Calculated properties

Calculations on the gas-phase reaction Ta(NtBu)(NEtMe)3 + SiH4 → Ta(NtBu)H(NEtMe)2 + SiH3(NEtMe) with r2SCAN-D4//PBE0-D3(BJ) (remark: not checked against measurements) yield a reaction enthalpy ΔHr at T = 298 K of 53.3 kJ mol⁻¹.
With vdW-DF2, we obtain for atomic O adsorbed on Ir(111), with a quarter layer of O in fcc hollows (2×2) (adsorbate surface density 0.98 × 10¹⁸ m⁻²) (remark: not checked against measurements) an adsorption energy (negative if bound) of -4.09 eV and an E(adsorbate/surface) − E(surface) − ½E(O2) of -1.39 eV.
Calculations on the gas-phase dissociation Sn(NMe2)3⁻ → Sn(NMe2)2⁻ + NMe2 with ωB97M-V//ωB97X-D3(BJ) (remark: not checked against measurements) yield a dissociation energy D_0 of 2.63 eV.
Calculations on Sn on Al's site in CuAl2 (space group I4/mcm) (rich limits set by the pure elements or spontaneous vacancies, ignoring other compounds) with RPBE on r2SCAN geometries (remark: not checked against measurements) yield a dissolution energy of Sn from bulk Sn (Cu-rich) of 0.33 eV and a dissolution energy of Sn from bulk Sn (Al-rich) of 0.56 eV.